First-principles data

the aqueous equilibrium [PbF2(H2O)] + F⁻ ⇌ [PbF3]⁻ + H2O; ωB97M-V/SMD//B3LYP-D4 with 12 explicit outer waters plus a DLPNO-CCSD(T) correction found without them (remark: the same calculation in ωB97M-V/SMD missed its lab check; the method's mean absolute error on like measurements is 2.3 log units); log10 of the binding constant at 25 °C: 1.8